First-principles data

Crystal, Space group, Case, Method, Remark, "ΔE^f (q = 0, hydrostatic, ΔV/V0 = -1.5%) [meV]", "ΔE^f (q = 0, hydrostatic, ΔV/V0 = +1.5%) [meV]", Formation enthalpy change of the defect in charge state 0 with -2% equibiaxial strain in the (001) plane [meV], Formation enthalpy change of the defect in charge state 0 with +2% equibiaxial strain in the (001) plane [meV], "Formation enthalpy change of the defect in charge state 0 with uniaxial loading along [100] to -1% strain, preferred orientation [meV]", "Formation enthalpy change of the defect in charge state 0 with uniaxial loading along [100] to +1% strain, preferred orientation [meV]"
α-quartz SiO2, P3221, "Zr on Si's site next to interstitial F, in its lowest form at each charge", DFT-HSE06, the supercell may bias an open shell's anisotropy; not checked against measurements, 87, -76, 198, -138, 12, -69